Computed values

At the DFT (PBEsol) level, wurtzite ZnO doped with 25% Mg on the cation sites (no applied stress, one quasirandom Zn₃₆Mg₁₂O₄₈ supercell, single-domain homogeneous reversal by way of the h-BN-type structure) (remark: the same calculation in r2SCAN+rVV10 missed its lab check; real films switch at far lower fields) shows an intrinsic coercive field from the path's steepest slope (forward) of 14.1 MV/cm and an intrinsic coercive field from the path's steepest slope (backward) of 14.2 MV/cm.